{"compound": "Cr3Te4", "space_group": "Pm-3m", "method": "DFT (r2SCAN)", "net magnetic moment [μB per atom]": 1.43, "expt.": "Cr3Te4 (monoclinic, C2/m): saturation moment per atom 0.986 μB"}
{"compound": "MnGe₂O₆", "space_group": "P4₂/mnm, no. 136", "method": "DFT (r2SCAN)", "net magnetic moment [μB per atom]": 0.00}
{"compound": "wurtzite manganese selenide", "method": "hybrid DFT (HSE06)", "net magnetic moment [μB per atom]": 0.00}
{"compound": "TeSeO₄", "space_group": "Ima2, no. 46", "method": "hybrid DFT (HSE06)", "net magnetic moment [μB per atom]": 0.00}
{"compound": "AgGaI₄", "space_group": "I4̄, no. 82", "method": "DFT (LDA)", "net magnetic moment [μB per atom]": 0.00}
{"compound": "SrPd₂Au₄", "space_group": "I4/mmm, no. 139", "method": "DFT (r2SCAN)", "net magnetic moment [μB per atom]": 0.00}
{"compound": "LiDy₆VO₁₂", "space_group": "Cm, no. 8", "method": "DFT (r2SCAN)", "remark": "4f moments left out", "net magnetic moment [μB per atom]": 0.00}
{"compound": "Na2PdSn", "space_group": "F-43m", "method": "DFT (r2SCAN)", "net magnetic moment [μB per atom]": 0.00}
{"compound": "Ag₄Cl", "space_group": "Cmcm, no. 63", "method": "rev-vdW-DF2", "net magnetic moment [μB per atom]": 0.00}
{"compound": "PdBe₃Al₂", "space_group": "P6₃/mmc, no. 194", "method": "DFT (PBEsol)", "net magnetic moment [μB per atom]": 0.00}
{"compound": "Tl2CdZrSe4", "space_group": "I-42m", "method": "r2SCAN+rVV10", "net magnetic moment [μB per atom]": 0.00}
{"compound": "GeSe2", "space_group": "C2/c", "method": "HSE06+D3", "net magnetic moment [μB per atom]": 0.00}
{"compound": "K4SnO4", "space_group": "P-1", "method": "DFT (r2SCAN)", "net magnetic moment [μB per atom]": 0.00}
{"compound": "BiTe (bismuth monotelluride)", "space_group": "Fm3̄m, no. 225", "method": "r2SCAN+rVV10", "net magnetic moment [μB per atom]": 0.00}
{"compound": "Cd₄As₂Br₃", "space_group": "Pa3̄, no. 205", "method": "r2SCAN+rVV10", "net magnetic moment [μB per atom]": 0.00}
{"compound": "Al₅Nb₃O₁₂", "space_group": "P3̄c1, no. 165", "method": "r2SCAN+rVV10", "net magnetic moment [μB per atom]": 0.00}